DFT results

Bis(cyclopentadienyl)ruthenium adsorbed on a full inhibitor layer of bis(dimethylamino)dimethylsilane (bound by SiMe2(NMe2)2 → SiC4H12N* + C2H6N*; 1.1 per nm²) on pristine (100) surface of TiN (1.78 nm² cell, gas at 10 Pa) was studied in transition-state theory on optB88-vdW//r2SCAN+rVV10 (remark: not checked against measurements; its electronic state is in doubt; with estimated vibrations), where its log10 θ_eq of the intact molecule at 250 °C, neglecting reactions equals -6.1.
Bis(cyclopentadienyl)dimethylhafnium adsorbed on a full inhibitor layer of acetylacetone (enol) (bound by Hacac + OH* → C5H7O2* + H2O; 3.3 per nm²), less one molecule per cell, on a-HfO2 (6.7 OH/nm²) (1.19 nm² cell, gas at 10 Pa) was studied in transition-state theory on HSE06-D3(BJ)//r2SCAN+rVV10 (remark: not checked against measurements; one patch of a glass that a learned potential made; with estimated vibrations), where its log10 θ_eq of the intact molecule at 250 °C, neglecting reactions equals -8.1.
HfCl4 adsorbed on a full inhibitor layer of butanethiol (bound by BuSH + OH* → C4H9S* + H2O; 3.0 per nm²) on hydroxylated m-ZrO2(-111) surface (4.5 bridging OH/nm²) (1.33 nm² cell, gas at 10 Pa) was studied in transition-state theory on ωB97M-V//r2SCAN+rVV10 (remark: not checked against measurements; with estimated vibrations), where its log10 θ_eq of the intact molecule at 250 °C, neglecting reactions equals 0.0.
Within transition-state theory on optB88-vdW//r2SCAN+rVV10, TaCl5 adsorbed on a full inhibitor layer of butanethiol (bound by BuSH → C4H9S* + ½ H2; 5.9 per nm²), less one molecule per cell, on bare Mo(110) (1.54 nm² cell, gas at 10 Pa) (remark: not checked against measurements; its electronic state is in doubt; the adsorbed precursor is ionized, so this holds only at about one per cell; with estimated vibrations) is found to have a log10 θ_eq of the intact molecule at 400 °C, neglecting reactions of -7.4.